DFT results

Sc3Al3WO12 in R3, neutral O interstitial, 38-atom cell, from the pure elements; GAM (remark: doubtful: it includes the strain energy of another functional's geometry); defect formation enthalpy ΔHf: 2.99 eV
orthorhombic ordered Si0.5Ge0.2Sn0.3 in No. 44, neutral Ge monovacancy (next to 4 Sn), 30-atom host supercell, chemical potentials taken from the elemental phases; DFT (PBEsol); defect formation enthalpy ΔHf: 1.15 eV
trigonal Zr6FeSi2 in No. 157, neutral Zr monovacancy (14-fold site), 27-atom host supercell, chemical potentials taken from the elemental phases; DFT (r2SCAN); defect formation enthalpy ΔHf: 2.75 eV
BaLaAuTe3 in P21/m, neutral Au-on-Te antisite (next to 1 Au), 24-atom cell, from the pure elements; PBEsol+D3 (remark: doubtful: it includes the strain energy of another functional's geometry); defect formation enthalpy ΔHf: 2.68 eV
tetragonal TiRu4Al3 in No. 139, neutral Ti monovacancy, 32-atom host supercell, chemical potentials taken from the elemental phases; DFT (PBEsol); defect formation enthalpy ΔHf: 5.23 eV
rhombohedral ordered Si3.5Ge1.5C2 in No. 146, neutral Si monovacancy (next to 3 C), 42-atom host supercell, chemical potentials taken from the elemental phases; AM05 (remark: doubtful: it includes the strain energy of another functional's geometry); defect formation enthalpy ΔHf: 2.56 eV
TiMo3Te8 in P-6m2, neutral Mo vacancy (site 2 of 2), 36-atom cell, from the pure elements; r²SCAN+SOC (remark: doubtful: it includes the strain energy of another functional's geometry); defect formation enthalpy ΔHf: 3.66 eV
tetragonal BaNbAs in No. 129, neutral As monovacancy, 48-atom host supercell, chemical potentials taken from the elemental phases; r²SCAN+SOC; defect formation enthalpy ΔHf: 4.74 eV